First-principles data

Crystal; Symmetry; System; Functional; Remark; Result
orthorhombic Ru₂CuAl₃; Amm2; -; PBEsol; -; "polycrystalline longitudinal sound velocity 6.397 km s⁻¹; transverse sound velocity vt of the polycrystalline aggregate 3.485 km s⁻¹; Debye temperature from elastic constants 487.1 K"
orthorhombic Ti₃Mo₂WGe₂Si; Amm2; -; r2SCAN; -; "crystallographic density Dx 8.298 g/cm3; mean nearest-neighbor separation 2.560 Å; lattice parameter along the a axis 3.273 Å; unit cell dimension b 12.12 Å; lattice constant c 6.992 Å; Mo–neighbour distance averaged over the 4 closest atoms 2.531 Å"
orthorhombic CuPbSeTe; Pmn2₁; -; r2SCAN+rVV10; -; DOS near EF (about ±0.2 eV) 0.493 states/eV per atom
rhombohedral LuAuF₆; R3̄; -; WC; doubtful: it relaxed to a cell whose proportions differ from the given one's by over 8%; lowest optical phonon frequency at Γ (imaginary shown as negative) 54.54 cm⁻¹
tetragonal Cu₂HgPbTe₄; I4̄2m; -; r2SCAN; -; "crystallographic density Dx 6.965 g/cm3; mean nearest-neighbor separation 2.658 Å; lattice parameter along the a axis 6.295 Å; lattice constant c 12.58 Å; average of the 4 shortest interatomic distances from the Pb site 2.928 Å"
orthorhombic ordered ScP₀.₂₅As₀.₇₅; Cmmm; -; r2SCAN; without LO-TO splitting; highest phonon wavenumber at q = 0 (without LO–TO splitting) 299 cm⁻¹
triclinic CsYIn₂I₄Br₂; P1; +2% uniaxial strain along [001], other dimensions held; PBEsol; -; "E(ε) − E(0) 0.717 meV/atom; uniaxial tensile stress (negative in compression) 0.262 GPa"
CdSn4Te5; I4; -; r2SCAN; -; lowest optical phonon frequency at Γ (imaginary shown as negative) -25.63 cm⁻¹